Calculated properties

r2SCAN meta-GGA gives VMoAs2 [Pmc21] a volume per atom of 16 Å³/atom.
r2SCAN meta-GGA predicts that tetragonal SiS2 [I-42d] has a high-frequency dielectric constant ε$_∞$ (r2SCAN) of 4.62.
G0W0 with spin-orbit coupling predicts that Cs3CdTe3 [C2/m] has a calculated E$_g$ of 2.3 eV.
r2SCAN meta-GGA predicts that Pb$_4$TiO$_6$ [Cc] has a net magnetization of 0.0 μB per atom.
r²SCAN+U+rVV10 predicts that NiMnSc2O6 [P21/c] has a volumetric mass density of 5.09 g/cm³ and an energy relative to the most stable decomposition products of 12 meV per atom.
r2SCAN meta-GGA gives Zr3CoSi3 [C2/m] a bulk modulus of 156 GPa.
r2SCAN meta-GGA gives Hf$_4$Co$_2$In$_5$ [Pbam] a volumetric mass density of 10.79 g/cm³, an energy relative to the most stable decomposition products of 77 meV per atom, an E$_{coh}$ per atom of 4.53 eV per atom and a DOS at the Fermi level of 0.34 per eV per atom.
r²SCAN+U+rVV10 predicts that the (0001) Mg$_4$NiO$_4$(OH)$_2$ surface [R$\bar{3}$m] has a VBM depth below vacuum of 3.1 eV.
r²SCAN+rVV10 predicts that arsenic telluride [P2$_1$/c] has a formation enthalpy of 0.0 eV per atom. In the lab, As2Te3 (C2/m) shows a formation enthalpy of -38 kJ/mol.
HSE06 hybrid DFT predicts that Cd$_{31}$RuSe$_{32}$ [P1] has a calculated E$_g$ of 0.5 eV.
r2SCAN meta-GGA predicts that a neutral vacant La site (Va$_{La}$) in LaPdTl [P$\bar{6}$2m] has a M$_{tot}$(with vacancy) − M$_{tot}$(pristine) of 0.00 μ_B.
HSE06 hybrid DFT gives luzonite-type In$_{0.75}$Ga$_{0.25}$As [P$\bar{4}$3m] a formation enthalpy of -0.4 eV per atom.
r²SCAN, against HSE06's band edges predicts that C incorporated on the O sublattice (C$_{O}$) in ordered Ba$_{0.25}$Sr$_{0.75}$O [Pm$\bar{3}$m] has a donor ionization energy of 2.24 eV, an acceptor level position above E$_v$ of 2.46 eV and a deepest defect level measured from the nearest band edge of 1.69 eV.
r²SCANh predicts that Cu$_9$Al$_{27}$As$_{17}$PSe$_{18}$ [Pmm2] has a calculated E$_g$ of 2.0 eV.
r²SCAN+rVV10 gives massicot (lead(II) oxide) a volumetric mass density of 9.64 g/cm³, an energy relative to the most stable decomposition products of -193 meV per atom and an E$_{coh}$ per atom of 4.24 eV per atom. Measurements on it find a density of 9.63 g/cm³ (massicot) and a cohesive energy of 3.4134 eV per atom (yellow, 0 K).
r2SCAN meta-GGA predicts that Sr3ZrSn12O16 [P1] has a shear modulus G of 16 GPa and a Young's modulus E of 40 GPa.